Calculated properties

Q: What does r2SCAN+rVV10 give for ordered RbYSe0.5S1.5 in P3m1?
A: The centroid of the occupied S 3p PDOS (E_VBM = 0) is -1.76 eV.

Q: What does r2SCAN+rVV10 give for gallium antimonide in P42/mnm?
A: The centroid of the occupied Sb 5p PDOS (E_VBM = 0) is -2.97 eV.

Task: estimate the r2SCAN+rVV10 result for BaCeAg2Cl8 in P-1.
Answer: centroid of the occupied Ce 4f PDOS (E_VBM = 0) -1.49 eV, chlorine 3p occupation number per atom 5.5 and centroid of the occupied Cl 3p PDOS (E_VBM = 0) -2.50 eV

Q: What does r2SCAN+U give for RbHg2UI6 in R-3?
A: The centroid of the occupied U 5f PDOS (E_VBM = 0) is -1.02 eV, the iodine 5p occupation number per atom is 5.2 and the centroid of the occupied I 5p PDOS (E_VBM = 0) is -1.34 eV.

Q: What does r2SCAN+rVV10 give for RbTl2Br4 in P2/m?
A: The centroid of the occupied Br 4p PDOS (E_VBM = 0) is -2.13 eV.

Task: estimate the r2SCAN+rVV10 result for RbEuBi in P4/nmm.
Answer: centroid of the occupied Bi 6s PDOS (E_VBM = 0) -10.19 eV, bismuth 6p occupation number per atom 4.1 and centroid of the occupied Bi 6p PDOS (E_VBM = 0) -1.61 eV

Q: What does r2SCAN+rVV10 give for K3Y3TiSe8 in R-3m?
A: The centroid of the occupied Se 4p PDOS (E_VBM = 0) is -1.84 eV.

Q: What does r2SCAN+rVV10 give for Cs2In6Ge3Te14 in P-3m1?
A: The centroid of the occupied Ge 4s PDOS (E_VBM = 0) is -8.20 eV, the germanium 4p occupation number per atom is 2.3, the tellurium 5s occupation number per atom is 1.8, the centroid of the occupied Te 5s PDOS (E_VBM = 0) is -10.61 eV, the tellurium 5p occupation number per atom is 4.4 and the centroid of the occupied Te 5p PDOS (E_VBM = 0) is -2.04 eV.

Task: estimate the r2SCAN+rVV10 result for CuAuAl2Te4 in I-4.
Answer: centroid of the occupied Te 5s PDOS (E_VBM = 0) -11.85 eV, tellurium 5p occupation number per atom 4.5 and centroid of the occupied Te 5p PDOS (E_VBM = 0) -3.34 eV

Q: What does r2SCAN+rVV10 give for PbIBr2 in C2/m?
A: The centroid of the occupied Br 4p PDOS (E_VBM = 0) is -1.99 eV.

Task: estimate the r2SCAN+rVV10 result for Tl3At2Br in Immm.
Answer: centroid of the occupied Br 4p PDOS (E_VBM = 0) -2.31 eV

Task: estimate the r2SCAN+rVV10 result for K5InI6 in C2/m.
Answer: centroid of the occupied I 5p PDOS (E_VBM = 0) -1.63 eV

Task: estimate the r2SCAN+rVV10 result for Rb4NaPa3Te8 in R-3m.
Answer: centroid of the occupied Te 5s PDOS (E_VBM = 0) -11.15 eV, tellurium 5p occupation number per atom 4.7 and centroid of the occupied Te 5p PDOS (E_VBM = 0) -2.78 eV

Q: What does r2SCAN meta-GGA give for AgGaSeS in Cc?
A: The centroid of the occupied Se 4p PDOS (E_VBM = 0) is -2.76 eV, the sulfur 3p occupation number per atom is 4.7 and the centroid of the occupied S 3p PDOS (E_VBM = 0) is -3.31 eV.

Task: estimate the r2SCAN+rVV10 result for TlHg2InBr4 in P1.
Answer: centroid of the occupied In 5s PDOS (E_VBM = 0) -7.12 eV, indium 5p occupation number per atom 1.5, bromine 4p occupation number per atom 5.4 and centroid of the occupied Br 4p PDOS (E_VBM = 0) -2.65 eV

Q: What does r2SCAN+rVV10 give for RbGeI3 in P212121?
A: The centroid of the occupied I 5p PDOS (E_VBM = 0) is -1.82 eV.